Q: What does rev-vdW-DF2 give for SiH3SiH2 on N(CH3)2/Mo(110) at a precoverage of 4.5 N(CH3)2/nm² (lateral cell area: 1.12 nm²) (remark: the layer rearranges into a higher form than its reference, and a lower one may exist; an adsorbed state may be short-lived)?
A: The smallest bond length between Si of the adsorbate and Mo of the surface is 2.51 Å, the smallest bond length between H of the adsorbate and Mo of the surface is 1.84 Å, the r_max(Si–H), adsorbate-internal bonds is 1.72 Å and the Si-Si bond length of the adsorbed species is 2.38 Å.